## tetragonal CuPt2Y (1 0 0) (I4/mmm), 6.1 Å thick film
HSE06 hybrid DFT results
work function Φ: 3.70 eV

## monoclinic Ta3Hf2Si4 (1 0 0) (P21/c), 12.8 Å thick film
r2SCAN meta-GGA results
work function Φ: 4.72 eV

## monoclinic Pt2Rh2Ti3 (0 0 1) (C2/m), 12.6 Å thick film
SG4 results
work function Φ: 4.34 eV

## NiAl4 (I4/mmm), (110) surface, 7.8 Å film
HISS results
work function Φ: 4.60 eV

## orthorhombic SnInZr (0 0 1) (Cmcm), 8.3 Å thick film
v2-sregTM results
work function Φ: 4.13 eV

## tetragonal GaLa3O (1 1 0) (P4/mmm), 10.7 Å thick film
HSE06 hybrid DFT results
work function Φ: 2.76 eV

## orthorhombic Ti3S (0 1 0) (Cmcm), 9.2 Å thick film
DFT-LDA results
work function Φ: 4.24 eV

## tetragonal PtRh2Fe (1 0 0) (I-4m2), 7.6 Å thick film
vdW-DF2 results
work function Φ: 5.34 eV

## orthorhombic V2TiC2 (0 1 0) (Immm), 8.0 Å thick film
r2SCAN meta-GGA results
work function Φ: 4.05 eV

## NbIr8 (I4/mmm), (110) surface, 17.4 Å film
DFT (PBEsol) results
work function Φ: 5.35 eV

## AgIr2Mg3, (110) slab, slab thickness of about 11 Å, indexed in the ordered cell, Ag atoms nearest the surface replaced with Au
DFT-LDA results
work function Φ: 4.63 eV

## monoclinic W5Ta (1 0 0) (C2/m), 14.3 Å thick film
DFT (PBEsol) results
work function Φ: 4.29 eV

## Y3Te2Se (I4/mmm), (110) surface, 11.8 Å film
HSE06 hybrid DFT results
work function Φ: 2.98 eV

## monoclinic W2ZrHfC4 (0 1 0) (C2/m), 4.7 Å thick film
DFT (PBEsol) results
work function Φ: 4.02 eV

## rhombohedral Al4CuTi2 (11-20) (R3m), 4.2 Å thick film
r2SCAN meta-GGA results
remark: doubtful: the cells may differ in a second way, such as a distortion that only some of them made, so their differences needn't come from the stated change
work function Φ: 4.07 eV

## tetragonal Al2Pt5Y (1 0 0) (I4/mmm), 6.1 Å thick film
HSE06 hybrid DFT results
work function Φ: 4.38 eV

## orthorhombic InTi5 (1 0 0) (Cmmm), 8.2 Å thick film
DFT (PBEsol) results
work function Φ: 4.13 eV

## CuAuYMg, (110) slab, approximately 7 Å thick, with Li on the outermost Au sites
optB88-vdW results
work function Φ: 3.27 eV

## Ag4Zn3 (I4/mmm), (100) surface, 6.1 Å film
DFT (PBEsol) results
remark: doubtful: the cells may differ in a second way, such as a distortion that only some of them made, so their differences needn't come from the stated change
work function Φ: 4.31 eV

## tetragonal Sn3RuY (1 0 0) (I4mm), 4.7 Å thick film
DFT-LDA results
remark: doubtful: the cells may differ in a second way, such as a distortion that only some of them made, so their differences needn't come from the stated change
work function Φ: 4.34 eV

## marcasite-type ruthenium dinitride (1 0 0), 4.1 Å thick film
TM results
work function Φ: 4.76 eV

## MgSc3In2, (10-10) film, about 9 Å thick ({211} on the underlying cubic axes), with Pb for the outermost In
r2SCAN meta-GGA results
work function Φ: 3.50 eV

## tetragonal Pt5Cr (1 1 0) (P4/mmm), 7.7 Å thick film
HSE06 hybrid DFT results
work function Φ: 5.20 eV

## trigonal Ta2Hf2CN3 (11-20) (P-3m1), 4.6 Å thick film
AM05 results
work function Φ: 3.37 eV